First-principles data

We ran DFT (r2SCAN) on an O atom (neighbours Ga at 1.77 Å (which has 4 O), Ga at 1.79 Å (4 O); 2.89 Å from the defect) at an O vacancy holding one H (charge -1; as H on metal; the missing O was bonded to 2 In and 2 Ga; nearest metals Ga at 1.8 Å, Ga at 2.3 Å, In at 2.5 Å, Zn at 3.4 Å and In at 3.5 Å) in non-crystalline InGaZnO4 formed by cooling at 270 kelvin per picosecond (remark: such values missed their lab check; a learned potential made the glass; the structure isn't a minimum in HSE06; it may ionize in a larger cell; metals trap two of the electrons, and in HSE06 such forms are almost never as stable as charge +1; includes a lasting rearrangement of the glass) and found that its NQCC C_Q for ¹⁷O is -5.92 MHz and its electric-field-gradient (EFG) asymmetry η is 0.32.